First-principles data

Q: What does r2SCAN on HSE06 geometries give for P on Si's site next to interstitial H in α-quartz SiO2 (P3221) (charge -1, spin 1/2, about C1 symmetry, nucleus: Si with 4 O at 1.59 to 1.63 Å, 2.97 Å from the atom with the most spin) (remark: this charge is never the stable one; the isotropic part lacks core polarization)?
A: The ²⁹Si isotropic hyperfine coupling constant is -13.5 MHz and the ²⁹Si dipolar hyperfine coupling T (A∥ = a_iso + 2T) is -1.62 MHz.

Q: What does DD-PBE0 on HSE06 geometries give for an oxygen divacancy (Va(O)–Va(O)) in hafnon (hafnium orthosilicate) (charge -1, spin 1/2, about C1 symmetry, nucleus: Si with 3 O at 1.69 to 1.70 Å, 3.02 Å from the atom with the most spin) (remark: this charge is never the stable one; the isotropic part lacks core polarization)?
A: The ²⁹Si isotropic hyperfine coupling constant is 80.1 MHz and the ²⁹Si dipolar hyperfine coupling T (A∥ = a_iso + 2T) is -5.79 MHz.

Q: What does DD-PBE0 on HSE06 geometries give for a substitutional Al dopant paired with a substitutional Au dopant (Al(Si)–Au(Si)) in diamond cubic elemental silicon (charge -1, spin 1/2, about Cs symmetry, nucleus: Si with 3 Si at 2.32 to 2.36 Å and 1 Au at 2.36 Å, 4.11 Å from the atom with the most spin) (remark: rough, as it's sensitive to the k-mesh; the isotropic part lacks core polarization)?
A: The ²⁹Si isotropic hyperfine coupling constant is 18.9 MHz and the ²⁹Si dipolar hyperfine coupling T (A∥ = a_iso + 2T) is 1.19 MHz.

Task: estimate the PBEsol on HSE06 geometries result for a substitutional P impurity at the Si site paired with a H interstitial (P(Si)–H(i)) in zincblende Si0.5Ge0.5 (an ordered alloy, charge +1, spin 1/2, about C3v symmetry, nucleus: Si with 4 Ge at 2.39 to 2.40 Å, 5.79 Å from the atom with the most spin, mean of 3 alike) (remark: this charge is never the stable one; the isotropic part lacks core polarization).
Answer: ²⁹Si isotropic hyperfine coupling constant -21.4 MHz and ²⁹Si dipolar hyperfine coupling T (A∥ = a_iso + 2T) -2.08 MHz

Task: estimate the hybrid DFT (HSE06) result for F on C's site next to interstitial N in 4H-SiC (P63mc) (4H polytype, charge +1, spin 1/2, on the hexagonal site of C, about Cs symmetry, nucleus: Si with 1 N at 1.78 Å and 3 C at 1.86 to 1.87 Å, 1.78 Å from the atom with the most spin) (remark: a lower, rearranged state exists; the isotropic part lacks core polarization).
Answer: ²⁹Si isotropic hyperfine coupling constant 22.2 MHz and ²⁹Si dipolar hyperfine coupling T (A∥ = a_iso + 2T) 0.25 MHz

Q: What does hybrid DFT (HSE06) give for O on N's site next to interstitial H in Si2N2O (Cmc21) (charge -1, spin 1/2, about C1 symmetry, nucleus: Si with 1 O at 1.76 Å, 3 N at 1.77 to 1.82 Å and 1 Si at 2.48 Å, with the most spin) (remark: this charge is never the stable one; the isotropic part lacks core polarization)?
A: The ²⁹Si isotropic hyperfine coupling constant is -463 MHz and the ²⁹Si dipolar hyperfine coupling T (A∥ = a_iso + 2T) is -28.6 MHz.

Q: What does DD-PBE0 on HSE06 geometries give for a C interstitial (C(i)) in β-trisilicon tetranitride (charge 0, spin 1, about Cs symmetry, nucleus: Si with 4 N at 1.73 to 1.74 Å, 5.25 Å from the atom with the most spin) (remark: the isotropic part lacks core polarization)?
A: The ²⁹Si isotropic hyperfine coupling constant is -4.12 MHz and the ²⁹Si dipolar hyperfine coupling T (A∥ = a_iso + 2T) is -0.32 MHz.